## amorphous InGaZnO4 of low density (4.75 g/cm³), In atom (bonded to 5 O; 3.86 Å from the defect) at an O vacancy (charge +2; the missing O was bonded to 2 In and 1 Ga; nearest metals In at 1.9 Å, In at 2.5 Å, Ga at 2.7 Å, Ga at 3.4 Å and In at 3.8 Å)
DFT (r2SCAN) results
remark: such values missed their lab check, which had only other elements; a learned potential made the glass
nuclear quadrupole interaction constant C_Q(¹¹⁵In): -208 MHz
ηQ: 0.66

## hexagonal Ni3Sn
DFT (r2SCAN) results
remark: not checked against measurements
area fraction of open FS sheets: 96 %
closed hole pockets, proportion of FS area: 2 %
Se,closed/SFS (area ratio, closed electron pockets to total Fermi surface): 2 %